second transition state in the aqueous cleavage of the Si-O bond of SiH2(OSiH3)-OSiH3 (a cluster model of hydrogen silsesquioxane) by water (helped by H3PO4), 3 further explicit waters, etchant at 1 mol/L, associative path; at this point: Si-O breaks and H transfer by B3LYP-D4/C-PCM -> interatomic distance r(Si-O) for the bond to the departing group 1.962 angstrom, imaginary frequency magnitude 425 1/cm
second transition state in the aqueous cleavage of the Si-O bond of SiH3-OSiH3 (a cluster model of hydrogen silsesquioxane) by water, 3 further explicit waters, in pure water, associative path; at this point: Si-O breaks and 2 H transfers by B3LYP-D4/C-PCM -> interatomic distance r(Si-O) for the bond to the departing group 1.905 angstrom, imaginary frequency magnitude 471 1/cm
the first intermediate in the aqueous cleavage of the Si-O bond of Si(OH)3-OH by two HF, 3 further explicit waters, etchant at 1 mol/L, its parts already together, associative path; at this point: adduct by B3LYP-D4/C-PCM -> interatomic distance r(Si-O) for the bond to the departing group 1.685 angstrom, Si–F bond distance (new bond) 1.738 angstrom, bond angle between the newly attached and departing groups 90 °
gaseous SiF3O, name: trifluorosiloxy radical by ωB97X-D3(BJ) -> Si–O separation 1.656 angstrom, distance from central Si to ligand F 1.571 angstrom, minimum F-Si-F angle 107 °, ∠(F–Si–F)_max 110 °, narrowest F–Si–O angle 106 °, maximum F-Si-O angle 111 °
second transition state in the aqueous cleavage of the Si-O bond of Si(CH2Cl)(OH)2-OSiH3 (a cluster model of a low-k film or a silane's monolayer) by acid hydrolysis with H3O⁺, 3 further explicit waters, etchant at 1 mol/L, associative path; at this point: Si-O breaks and H transfer by B3LYP-D4/C-PCM -> interatomic distance r(Si-O) for the bond to the departing group 2.003 angstrom, imaginary frequency magnitude 509 1/cm
first transition state in the aqueous cleavage of the Si-O bond of SiF3-OGe(OH)3 (a cluster model of SiGe's oxide) by acid hydrolysis with H3O⁺, 3 further explicit waters, etchant at 1 mol/L, associative path; at this point: Si-O forms by B3LYP-D4/C-PCM -> interatomic distance r(Si-O) for the bond to the departing group 1.605 angstrom, imaginary frequency magnitude 159 1/cm, silicon–oxygen separation along the forming bond 2.240 angstrom, ∠(forming bond, bond to LG) 82 °
the second intermediate in the aqueous cleavage of the Si-O bond of SiF3-OSi(OH)2F (a cluster model of SiO2) by water, 3 further explicit waters, in pure water, associative path; at this point: adduct by B3LYP-D4/C-PCM -> interatomic distance r(Si-O) for the bond to the departing group 1.658 angstrom
second intermediate in the aqueous cleavage of the Si-O bond of Si(OH)3-OGe(OH)3 (a cluster model of SiGe's oxide) by HF, 3 further explicit waters, etchant at 1 mol/L, associative path; at this point: adduct by B3LYP-D4/C-PCM -> interatomic distance r(Si-O) for the bond to the departing group 1.903 angstrom, Si–F bond distance (new bond) 1.686 angstrom, bond angle between the newly attached and departing groups 178 °